Calculated properties

| compound | space group | system | theory | remark | result | experiment |
|---|---|---|---|---|---|---|
| trigonal LaAlN2 | P3_121 | - | r²SCAN | - | volume 14.6 Å³ per atom | - |
| NiNb7V7AsO32 | P1 | - | r2SCAN+U | - | bulk modulus 226 GPa | - |
| α-cristobalite silica | - | (111) facet | r²SCAN | perhaps lowered by a distortion | surface energy 2.07 J/m² | SiO2 (phase not stated): mean surface energy 0.287 J/m² (surface free energy in vacuo) |
| LiTaNb2 | Cmme | - | r²SCAN | - | magnetic moment 0.00 μB per atom | - |
| tetragonal CaCdBe(SeO4)F4 | I-4m2 | - | HSE | - | computed band gap 6.12 eV | - |
| rhombohedral Bi2ZnF12 | R-3 | - | r2SCAN+rVV10 | - | computed least direct gap 2.82 eV | - |
| δ′-dititanium nitride | - | - | r²SCAN | - | bulk modulus 193 GPa | - |
| trigonal Na2NiN | P-3m1 | - | r²SCAN | - | density 3.20 g/cm³; energy above competing phases 19 meV/atom; cohesive energy 3.06 eV/atom; states at Fermi level 0.26 per eV per atom | - |
| LiCdScS3 | R-3m | - | r2SCAN+rVV10 | - | magnetic moment 0.00 μB per atom | - |
| orthorhombic RbCuTiO3 | Cmcm | - | HSE | - | computed band gap 2.80 eV | - |
| orthorhombic Y3Al | Cmcm | - | r²SCAN | - | magnetic moment 0.00 μB per atom | - |
| pyrite-type CdS2 | - | (511) facet | r2SCAN+rVV10 | may be polar | surface energy 0.65 J/m² | - |